Calculated properties

formula & space group & system & functional & mean lattice thermal conductivity at 300 K by the Boltzmann equation in a learned potential [W/(m K)] & lattice thermal conductivity in its best direction at 300 K by the Boltzmann equation in a learned potential [W/(m K)] & lattice thermal conductivity in its worst direction at 300 K by the Boltzmann equation in a learned potential [W/(m K)] & ratio of the best direction's lattice thermal conductivity to the worst's at 300 K by the Boltzmann equation in a learned potential & mean lattice thermal conductivity with one isotope of each element at 300 K by the Boltzmann equation in a learned potential [W/(m K)] & mean width of the phonons, as a share of their frequency, at 300 K by the Boltzmann equation in a learned potential [%] \\
\hline
Na5AgBi2Mg2Cd2O12 & P2 & temperature: 300 & Boltzmann equation in PET-MAD, on a structure that the potential relaxed and DFT didn't & 2.44 & 2.99 & 2.14 & 1.40 & 2.45 & 3.19 \\
Mg2Pt3O8 & P4332 & temperature: 300 & Boltzmann equation in PET-MAD, on a structure that the potential relaxed and DFT didn't & 17.78 & 17.78 & 17.78 & 1.00 & 17.88 & 0.62 \\